When strontium pyrotantalate (Cmcm, #63) is calculated with hybrid DFT (HSE06), the calculated minimum direct band gap is 4.46 eV. When Sr2Ta2O7 (Cmcm) is measured, the band gap is 4.5 eV.
When NiPdP4 (P2/c) is calculated with r2SCAN+rVV10, the density ρ is 5.12 g/cc, the formation energy ΔEcp relative to the most competing phases is 36 meV atom⁻¹ and the cohesive energy is 4.36 eV/atom.
We ran DFT (PBEsol) on Ba2MgPt2Cu (P-4m2, #115) and found that its density ρ is 8.66 g/cc, its formation energy ΔEcp relative to the most competing phases is 76 meV atom⁻¹ and its density of states at the Fermi level is 0.37 per eV per atom.
We ran DFT (r2SCAN) on Sr2EuBiO6 (P21/c, #14) and found that its volume is 15 Å³/atom.
We ran DFT (r2SCAN) on YNiSb2 (P4/nmm, #129) and found that its enthalpy of formation is -0.8 eV/atom.
We ran DFT (r2SCAN) on AcPt3 (Pm-3m, #221) and found that its modulus of elasticity in shear is 41 GPa and its Young modulus is 113 GPa.
When the calcium metatantalate (111) surface (Pmc21, #26) is calculated with DFT (r2SCAN), the surface energy per unit area is 1.3 J/m².
We ran r2SCAN+rVV10 on rock-salt YSb (Fm-3m) and found that its modulus of elasticity in shear is 41 GPa and its Young modulus is 102 GPa.
We ran HSEsol on YbCu15ZnGa15Te32 (P1, #1) and found that its magnetization M is 0.0 μ_B/atom.
When alluaudite-like Na3In2(PO4)3 is calculated with DFT (r2SCAN), the volume is 12 Å³/atom.
We ran DFT (r2SCAN) on MnPt (P4/mmm) and found that its density ρ is 14.13 g/cc, its formation energy ΔEcp relative to the most competing phases is -172 meV atom⁻¹, its cohesive energy is 5.21 eV/atom and its density of states at the Fermi level is 0.09 per eV per atom.
We ran r2SCAN+rVV10 on Mg4In4SiTe12 (I-4) and found that its magnetization M is 0.0 μ_B/atom.
We ran r2SCAN+rVV10 on Ac3BiS3 (P213, #198) and found that its volume is 30 Å³/atom.
We ran DFT (r2SCAN) on KCr15S24 (P2/m, #10) (remark: the magnetic order is undecided) and found that its magnetization M is 0.8 μ_B/atom.
We ran r2SCAN+U on La8Mo8O35 (P-1, #2) and found that its magnetization M is 0.0 μ_B/atom.
We ran r2SCAN+rVV10 on Na3Sn2GeP3 (P31m, #157) and found that its bulk modulus B0 is 38 GPa.
We ran DFT (r2SCAN) on the Mo3Ge (001) surface (P4/nmm, #129) and found that its surface energy per unit area is 1.2 J/m².
When the La3BiO6 (110) surface (Ia-3, #206) is calculated with DFT (r2SCAN), the surface energy per unit area is 0.7 J/m².
We ran DFT (PBEsol) on the La4Cu2Te3 (10-1) surface (C2/m, #12) and found that its electron work function is 3.2 eV.
We ran DFT (r2SCAN) on Ca6Zr7Tc(BO3)14 (R-3) and found that its enthalpy of formation is -3.1 eV/atom.
We ran hybrid DFT (HSE06) on Sc2CI2 (P-3m1) and found that its calculated minimum direct band gap is 1.97 eV.
We ran r2SCAN+rVV10 on BiScS2 (C2/c, #15) and found that its magnetization M is 0.0 μ_B/atom.
When Al8CON6 (Pmn21) is calculated with DFT (r2SCAN), the bulk modulus B0 is 198 GPa.
When BaFe10Ge5 (P4/m, #83) is calculated with DFT (r2SCAN), the bulk modulus B0 is 102 GPa.